1. LiZnSb in F-43m: r2SCAN+rVV10 volume 21.0 Å³/atom
2. SrO2C2N2 in Fdd2: DFT-r2SCAN volume 14.7 Å³/atom
3. SrZr4As6O24 in R-3: DFT-r2SCAN density 3.80 g/cm³, energy above competing phases -4 meV/atom, cohesive energy 5.47 eV/atom
4. K2TeS2 in Cmc2_1: r2SCAN, of the electrons alone, at long wavelengths birefringence 0.825, refractive index 2.393
5. MoSeS in P-3m1: HSE06+D3 volume 17.7 Å³/atom
6. Rh2Ru2Lu5La in Cm: DFT-r2SCAN volume 22.8 Å³/atom
7. Be2CaP2 in P-3m1: r2SCAN, averaged at 300 K mean hole mass 0.35 mₑ
8. KPO3 in Pnma: DFT-HSE06 calculated band gap 6.80 eV